Computed values

We ran DFT (PBEsol) on BaNi$_2$Bi$_2$O$_8$ in R-3 and found that its computed E$_{gap}$ is 0.00 eV.